Calculated properties

At the LAK on r²SCAN geometries level, an O atom (bonded to 2 In, 1 Ga and 1 Zn; 3.35 Å from the defect) at an O vacancy (charge 0; the missing O was bonded to 3 In and 1 Ga; nearest metals In at 1.5 Å, In at 2.1 Å, Ga at 2.5 Å, In at 2.8 Å and Ga at 3.5 Å) in a-InGaZnO4 (remark: such values missed their lab check; a learned potential made the glass) shows a ¹⁷O quadrupole coupling C_Q (eQV_zz/h) of -2.03 MHz.